Simulation summary

Formula & Symmetry & Method & Result \\
\hline
La$_{7}$P$_{5}$S & Cmcm, #63 & r²SCAN+rVV10 & mean Bader basin volume (La) 24.7 Å³; mean Bader basin volume (P) 31.9 Å³; mean Bader basin volume (S) 33.2 Å³ \\
Sn$_{3}$Pd$_{2}$Sr$_{3}$ & C2/m, #12 & r2SCAN & states at Fermi level with spin-orbit coupling 0.52 per eV per atom \\
C$_{14}$H$_{20}$ClIrN$_{2}$S & P$\bar{1}$, #2 & r²SCAN+rVV10 & electron mass (at 2° from [110]) 27 m_e \\
Pd$_{8}$Sc$_{2}$P & Immm, #71 & r2SCAN & unscreened plasma energy of free electrons 3.24 eV; least unscreened plasma energy over polarisations 2.52 eV; lowest plasmon 9.32 eV; sunlight absorbed by an opaque piece 46 %; daylight through a 10 nm film 22 %; width of hyperbolic range 0.00 eV \\